[DFT-HSE06] GaScInN3 (Cc): calculated energy gap = 2.97 eV
[DFT-HSE06] trigonal As2LaLi3 (#164): calculated energy gap = 0.85 eV
[DFT-PBEsol] trigonal Cl6KLiPd (#149): calculated energy gap = 1.55 eV
[WC] rhombohedral Br2CsKO8 (#166): calculated energy gap = 3.92 eV
[HISS] orthorhombic B2Cr2Ni (0 1 0) surface (#71), d_slab = 10.8 Å: calculated energy gap = 0.00 eV
[HSEsol+SOC] LiLa2SbO6 (P21/c): calculated energy gap = 5.98 eV
[DFT-HSE06] F4O4UW, freestanding sheet: calculated energy gap = 1.97 eV
[M11] trigonal ordered Cs0.5Na2.5As (#156): calculated energy gap = 4.29 eV
[DFT-HSE06] Hf2Pd3Ag (P4mm), (110) surface, 4.8 Å film: calculated energy gap = 0.00 eV
[DFT-HSE06] tetragonal Fe2NiPt3 (#123): calculated energy gap = 0.00 eV
[DFT-PBEsol] orthorhombic BaCaNSbSr (#47): calculated energy gap = 0.00 eV
[DFT (LDA)] monoclinic Be2Ge4MgN8Zn (#6): calculated energy gap = 1.77 eV